Within scalar-relativistic MP2, an isolated pair of neutral As and W atoms (lowest electronic state found, relative to the separate atoms) (remark: not checked against measurements; lacks spin-orbit coupling, which matters here; less sure, as one determinant describes the pair poorly) is found to have an interaction energy (1.2 Å apart) of 74.75 eV.

the bromine–technetium neutral-atom pair in isolation (lowest electronic state found, relative to the separate atoms) was studied in scalar-relativistic MP2 (remark: not checked against measurements), where its interaction energy (0.45 Å apart) equals 3180.6 eV, its interaction energy (0.5 Å apart) equals 2269.8 eV, its interaction energy (0.6 Å apart) equals 1218.1 eV, its interaction energy (0.7 Å apart) equals 715.0 eV, its interaction energy (0.8 Å apart) equals 444.7 eV and its interaction energy (0.9 Å apart) equals 282.8 eV.

the helium–nickel neutral-atom pair in isolation (lowest electronic state found, relative to the separate atoms) was studied in scalar-relativistic PBE0 (remark: not checked against measurements), where its interaction energy (2 Å apart) equals 0.237 eV, its interaction energy (2.2 Å apart) equals 0.156 eV, its interaction energy (2.4 Å apart) equals 0.099 eV, its interaction energy (2.6 Å apart) equals 0.060 eV and its interaction energy (2.8 Å apart) equals 0.034 eV.

the arsenic–technetium neutral-atom pair in isolation (lowest electronic state found, relative to the separate atoms) was studied in scalar-relativistic PBE0 (remark: not checked against measurements), where its interaction energy (0.7 Å apart) equals 653.1 eV, its interaction energy (0.8 Å apart) equals 398.5 eV, its interaction energy (0.9 Å apart) equals 251.9 eV, its interaction energy (1 Å apart) equals 160.8 eV, its interaction energy (1.1 Å apart) equals 102.6 eV and its interaction energy (1.2 Å apart) equals 64.89 eV.

an isolated pair of neutral P and Lu atoms (lowest electronic state found, relative to the separate atoms) was studied in scalar-relativistic MP2 (remark: not checked against measurements), where its interaction energy (1 Å apart) equals 118.9 eV, its interaction energy (1.1 Å apart) equals 75.02 eV, its interaction energy (1.2 Å apart) equals 47.31 eV, its interaction energy (1.3 Å apart) equals 30.04 eV, its interaction energy (1.5 Å apart) equals 12.18 eV and its interaction energy (1.6 Å apart) equals 7.155 eV.

Within scalar-relativistic r²SCAN, the argon–cadmium neutral-atom pair in isolation (lowest electronic state found, relative to the separate atoms) (remark: not checked against measurements) is found to have an interaction energy (3.5 Å apart) of 0.026 eV.

Within scalar-relativistic CCSD(T), the sulfur–gallium neutral-atom pair in isolation (lowest electronic state found, relative to the separate atoms) (remark: not checked against measurements) is found to have an interaction energy (1.1 Å apart) of 45.83 eV, an interaction energy (1.2 Å apart) of 28.98 eV, an interaction energy (1.3 Å apart) of 17.43 eV, an interaction energy (1.4 Å apart) of 9.555 eV, an interaction energy (1.5 Å apart) of 4.294 eV and an interaction energy (1.6 Å apart) of 0.881 eV.

an isolated pair of neutral Ru and Tl atoms (lowest electronic state found, relative to the separate atoms) was studied in scalar-relativistic CCSD(T) (remark: not checked against measurements; lacks spin-orbit coupling, which matters here; less sure, as one determinant describes the pair poorly), where its interaction energy (1.5 Å apart) equals 34.96 eV and its interaction energy (1.6 Å apart) equals 22.51 eV.

Within scalar-relativistic Hartree-Fock, the lithium–molybdenum neutral-atom pair in isolation (lowest electronic state found, relative to the separate atoms) (remark: not checked against measurements) is found to have an interaction energy (1.4 Å apart) of 8.199 eV, an interaction energy (1.5 Å apart) of 6.078 eV, an interaction energy (1.6 Å apart) of 4.573 eV, an interaction energy (1.8 Å apart) of 2.628 eV, an interaction energy (2 Å apart) of 1.468 eV and an interaction energy (2.2 Å apart) of 0.752 eV.

Within scalar-relativistic Hartree-Fock, the neon–palladium neutral-atom pair in isolation (lowest electronic state found, relative to the separate atoms) (remark: not checked against measurements) is found to have an interaction energy (1.1 Å apart) of 47.38 eV, an interaction energy (1.2 Å apart) of 30.18 eV, an interaction energy (1.3 Å apart) of 19.29 eV, an interaction energy (1.4 Å apart) of 12.40 eV, an interaction energy (1.5 Å apart) of 7.952 eV and an interaction energy (1.6 Å apart) of 5.136 eV.

Within scalar-relativistic r²SCAN, the sulfur–indium neutral-atom pair in isolation (lowest electronic state found, relative to the separate atoms) (remark: not checked against measurements) is found to have an interaction energy (0.7 Å apart) of 509.4 eV, an interaction energy (0.8 Å apart) of 304.3 eV, an interaction energy (0.9 Å apart) of 186.0 eV, an interaction energy (1 Å apart) of 117.5 eV, an interaction energy (1.1 Å apart) of 76.18 eV and an interaction energy (1.2 Å apart) of 49.92 eV.

Within scalar-relativistic Hartree-Fock, the palladium–tantalum neutral-atom pair in isolation (lowest electronic state found, relative to the separate atoms) (remark: not checked against measurements; lacks spin-orbit coupling, which matters here) is found to have an interaction energy (1.1 Å apart) of 142.7 eV, an interaction energy (1.2 Å apart) of 88.63 eV, an interaction energy (1.3 Å apart) of 55.05 eV, an interaction energy (1.4 Å apart) of 34.02 eV, an interaction energy (1.5 Å apart) of 20.90 eV and an interaction energy (1.6 Å apart) of 12.73 eV.

the carbon–niobium neutral-atom pair in isolation (lowest electronic state found, relative to the separate atoms) was studied in scalar-relativistic LDA (remark: not checked against measurements), where its interaction energy (0.4 Å apart) equals 986.2 eV, its interaction energy (0.45 Å apart) equals 712.1 eV, its interaction energy (0.5 Å apart) equals 527.2 eV, its interaction energy (0.6 Å apart) equals 303.7 eV, its interaction energy (0.7 Å apart) equals 177.2 eV and its interaction energy (0.8 Å apart) equals 101.9 eV.

an isolated pair of neutral Sr and Hg atoms (lowest electronic state found, relative to the separate atoms) was studied in scalar-relativistic r²SCAN (remark: not checked against measurements), where its interaction energy (2.4 Å apart) equals 1.966 eV, its interaction energy (2.6 Å apart) equals 1.074 eV, its interaction energy (2.8 Å apart) equals 0.474 eV, its interaction energy (3 Å apart) equals 0.148 eV, its interaction energy (3.25 Å apart) equals -0.044 eV and its interaction energy (3.5 Å apart) equals -0.113 eV.

the phosphorus–ruthenium neutral-atom pair in isolation (lowest electronic state found, relative to the separate atoms) was studied in scalar-relativistic PBE0 (remark: not checked against measurements), where its interaction energy (1.1 Å apart) equals 60.15 eV, its interaction energy (1.2 Å apart) equals 35.97 eV, its interaction energy (1.3 Å apart) equals 20.79 eV, its interaction energy (1.4 Å apart) equals 11.24 eV, its interaction energy (1.5 Å apart) equals 5.214 eV and its interaction energy (1.6 Å apart) equals 1.466 eV.

Within scalar-relativistic CCSD(T), an isolated pair of neutral Be and P atoms (lowest electronic state found, relative to the separate atoms) (remark: not checked against measurements) is found to have an interaction energy (1.3 Å apart) of 6.321 eV, an interaction energy (1.4 Å apart) of 3.557 eV, an interaction energy (1.5 Å apart) of 1.533 eV, an interaction energy (1.6 Å apart) of 0.270 eV and an interaction energy (1.8 Å apart) of -0.596 eV.

the cobalt–selenium neutral-atom pair in isolation (lowest electronic state found, relative to the separate atoms) was studied in scalar-relativistic PBE0 (remark: not checked against measurements), where its interaction energy (1.2 Å apart) equals 36.61 eV, its interaction energy (1.3 Å apart) equals 22.07 eV, its interaction energy (1.4 Å apart) equals 12.37 eV, its interaction energy (1.5 Å apart) equals 6.170 eV, its interaction energy (1.6 Å apart) equals 2.224 eV and its interaction energy (1.8 Å apart) equals -1.703 eV.

Within scalar-relativistic LDA, the rubidium–hafnium neutral-atom pair in isolation (lowest electronic state found, relative to the separate atoms) (remark: not checked against measurements; lacks spin-orbit coupling, which matters here) is found to have an interaction energy (1.8 Å apart) of 8.844 eV, an interaction energy (2 Å apart) of 3.905 eV, an interaction energy (2.2 Å apart) of 1.634 eV, an interaction energy (2.4 Å apart) of 0.546 eV, an interaction energy (2.6 Å apart) of -0.026 eV and an interaction energy (2.8 Å apart) of -0.338 eV.

the potassium–thallium neutral-atom pair in isolation (lowest electronic state found, relative to the separate atoms) was studied in scalar-relativistic MP2 (remark: not checked against measurements), where its interaction energy (0.9 Å apart) equals 274.5 eV.

Within scalar-relativistic PBE0, the cobalt–lead neutral-atom pair in isolation (lowest electronic state found, relative to the separate atoms) (remark: not checked against measurements) is found to have an interaction energy (0.8 Å apart) of 481.1 eV and an interaction energy (0.9 Å apart) of 297.6 eV.

Within scalar-relativistic LDA, the selenium–indium neutral-atom pair in isolation (lowest electronic state found, relative to the separate atoms) (remark: not checked against measurements) is found to have an interaction energy (0.3 Å apart) of 10007.4 eV, an interaction energy (0.35 Å apart) of 6756.2 eV, an interaction energy (0.45 Å apart) of 3374.3 eV, an interaction energy (0.5 Å apart) of 2416.4 eV, an interaction energy (0.6 Å apart) of 1346.4 eV and an interaction energy (0.7 Å apart) of 806.0 eV.

the chromium–arsenic neutral-atom pair in isolation (lowest electronic state found, relative to the separate atoms) was studied in scalar-relativistic LDA (remark: not checked against measurements), where its interaction energy (0.6 Å apart) equals 706.4 eV, its interaction energy (0.7 Å apart) equals 423.9 eV, its interaction energy (0.8 Å apart) equals 263.1 eV, its interaction energy (0.9 Å apart) equals 163.4 eV, its interaction energy (1 Å apart) equals 101.5 eV and its interaction energy (1.1 Å apart) equals 63.46 eV.

the nickel–lanthanum neutral-atom pair in isolation (lowest electronic state found, relative to the separate atoms) was studied in scalar-relativistic ωB97M-V (remark: not checked against measurements), where its interaction energy (0.3 Å apart) equals 9457.7 eV, its interaction energy (0.35 Å apart) equals 6348.5 eV, its interaction energy (0.4 Å apart) equals 4438.3 eV, its interaction energy (0.45 Å apart) equals 3113.7 eV, its interaction energy (0.5 Å apart) equals 2218.6 eV and its interaction energy (0.6 Å apart) equals 1212.8 eV.

the technetium–silver neutral-atom pair in isolation (lowest electronic state found, relative to the separate atoms) was studied in scalar-relativistic r²SCAN (remark: not checked against measurements), where its interaction energy (0.35 Å apart) equals 8095.2 eV, its interaction energy (0.4 Å apart) equals 5554.5 eV, its interaction energy (0.45 Å apart) equals 3948.1 eV, its interaction energy (0.5 Å apart) equals 2905.5 eV, its interaction energy (0.6 Å apart) equals 1663.2 eV and its interaction energy (0.7 Å apart) equals 971.2 eV.

Within scalar-relativistic LDA, the argon–lead neutral-atom pair in isolation (lowest electronic state found, relative to the separate atoms) (remark: not checked against measurements) is found to have an interaction energy (0.3 Å apart) of 8530.5 eV, an interaction energy (0.35 Å apart) of 5756.8 eV, an interaction energy (0.4 Å apart) of 3996.3 eV, an interaction energy (0.45 Å apart) of 2843.6 eV, an interaction energy (0.5 Å apart) of 2078.5 eV and an interaction energy (0.6 Å apart) of 1188.6 eV.

Within scalar-relativistic Hartree-Fock, the magnesium–yttrium neutral-atom pair in isolation (lowest electronic state found, relative to the separate atoms) (remark: not checked against measurements) is found to have an interaction energy (0.5 Å apart) of 981.3 eV, an interaction energy (0.6 Å apart) of 554.9 eV, an interaction energy (0.7 Å apart) of 329.5 eV, an interaction energy (0.8 Å apart) of 210.0 eV, an interaction energy (0.9 Å apart) of 142.3 eV and an interaction energy (1 Å apart) of 100.2 eV.

Within scalar-relativistic PBE0, the boron–lutetium neutral-atom pair in isolation (lowest electronic state found, relative to the separate atoms) (remark: not checked against measurements) is found to have an interaction energy (0.15 Å apart) of 10519.3 eV, an interaction energy (0.2 Å apart) of 5796.5 eV, an interaction energy (0.25 Å apart) of 3506.8 eV, an interaction energy (0.3 Å apart) of 2277.9 eV, an interaction energy (0.35 Å apart) of 1544.1 eV and an interaction energy (0.4 Å apart) of 1072.8 eV.

Within scalar-relativistic LDA, the beryllium–platinum neutral-atom pair in isolation (lowest electronic state found, relative to the separate atoms) (remark: not checked against measurements; lacks spin-orbit coupling, which matters here) is found to have an interaction energy (0.7 Å apart) of 162.4 eV, an interaction energy (0.8 Å apart) of 96.47 eV, an interaction energy (0.9 Å apart) of 57.53 eV, an interaction energy (1 Å apart) of 33.46 eV, an interaction energy (1.1 Å apart) of 18.53 eV and an interaction energy (1.2 Å apart) of 9.253 eV.

an isolated pair of neutral Ar and Ca atoms (lowest electronic state found, relative to the separate atoms) was studied in scalar-relativistic Hartree-Fock (remark: not checked against measurements), where its interaction energy (0.5 Å apart) equals 841.7 eV, its interaction energy (0.6 Å apart) equals 517.1 eV, its interaction energy (0.7 Å apart) equals 340.1 eV, its interaction energy (0.8 Å apart) equals 220.4 eV, its interaction energy (0.9 Å apart) equals 144.1 eV and its interaction energy (1 Å apart) equals 98.11 eV.

the silicon–zirconium neutral-atom pair in isolation (lowest electronic state found, relative to the separate atoms) was studied in scalar-relativistic CCSD(T) (remark: not checked against measurements), where its interaction energy (0.25 Å apart) equals 6370.8 eV, its interaction energy (0.3 Å apart) equals 4151.0 eV, its interaction energy (0.35 Å apart) equals 2858.7 eV, its interaction energy (0.4 Å apart) equals 2060.7 eV, its interaction energy (0.45 Å apart) equals 1516.9 eV and its interaction energy (0.5 Å apart) equals 1111.5 eV.

Within scalar-relativistic MP2, an isolated pair of neutral Sn and Tl atoms (lowest electronic state found, relative to the separate atoms) (remark: not checked against measurements; lacks spin-orbit coupling, which matters here) is found to have an interaction energy (1.2 Å apart) of 145.2 eV, an interaction energy (1.3 Å apart) of 93.38 eV, an interaction energy (1.4 Å apart) of 60.18 eV, an interaction energy (1.5 Å apart) of 38.81 eV, an interaction energy (1.6 Å apart) of 24.92 eV and an interaction energy (1.8 Å apart) of 9.835 eV.

Within scalar-relativistic MP2, the copper–cesium neutral-atom pair in isolation (lowest electronic state found, relative to the separate atoms) (remark: not checked against measurements) is found to have an interaction energy (2.4 Å apart) of -0.904 eV.